Compound, Space group, Case, Theory, Remark, Result
Ag2InSbSe4, I-4m2, -1% biaxial strain in the (001) plane, CHGNet 0.3.0 (machine-learned potential), -, volume 24 Å³/atom
Ir5Al, P4/mmm, -, MS-B86bl, -, density of states within about 0.2 eV of the Fermi level 1.147 states/eV per atom
Sr2CoGe, R3m, lattice parameters set to Sr2IrGe values, DFT (PBEsol), "doubtful: differences from other cells or methods may come from unequal k-meshes, smearings or other settings", elastic constant C44 4.25 GPa
C5H7N11O6, P-1, at 3 GPa, DD-r2SCANH, -, calculated smallest direct gap 4.169 eV
CdS, R3m, at 1.5 GPa, HSE06 hybrid DFT, -, change in volume -2.369 %
C10H12N2, P21/c, -, rVV10, -, hole mass (harmonic mean over directions) 2.315 m_e
CoCu2Al4, C2/m, +3% biaxial (001) strain at constant perpendicular cell length, r2SCAN meta-GGA, -, "density of states within about 0.2 eV of the Fermi level 0.502 states/eV per atom; energy relative to the unstrained cell 21.01 meV/atom; mean in-plane stress, positive in tension 7.730 GPa"
Ni2CuSe6, C2/m, "ε_[010] = +1%, uniaxial", DFT (PBEsol), "doubtful: the k-mesh, or the interpolation on it, may be too coarse", "energy relative to the unstrained cell 0.573 meV/atom; uniaxial stress, positive in tension 1.007 GPa"